First-principles data

| Crystal | Symmetry | System | Theory | Volume [Å³ per atom] |
|---|---|---|---|---|
| monoclinic Ti$_4$CoNi$_7$ | P2/m | - | EAM (force field) | 12.9 |
| tetragonal Mg$_4$PdAl | I422 | - | DFT-LDA | 18.7 |
| rhombohedral CdHg$_3$Se$_3$Te | R3m | - | DFT-LDA | 29.2 |
| tetragonal Ti$_2$MoNi | P4/mmm | - | GGA-PBEsol | 14.2 |
| tetragonal BaAu$_2$O$_2$ | I4$_1$/amd | - | PBEsol+U | 18.5 |
| monoclinic GeTiO$_4$ | Cc | (100) plane strained biaxially by +1% | r2SCAN+D3(BJ)-ATM+SOC | 19.2 |
| Sc4BiSb3Se4 | I4mm | - | r²SCAN | 24.7 |
| SnPSe | Immm | - | optPBE-vdW | 29.5 |